r2SCAN+rVV10 gives a surface Si atom (bonded to 3 Co and 3 Si, and to O of the adsorbate; 0.1 Å above the adsorbate-free surface's top heavy atom) beside intact adsorbed acetone on uncovered (111) face of CoSi2 with a terminal silicon–cobalt–silicon trilayer (coverage = 0.91/nm2) (remark: a bond of the surface opens) a shortest bond length Si-Co of 2.21 Å, a longest bond length Si-Co of 2.37 Å, a shortest bond length Si-Si of 2.46 Å, a longest bond length Si-Si of 2.58 Å and a bond length Si-O (to the adsorbate) of 1.67 Å.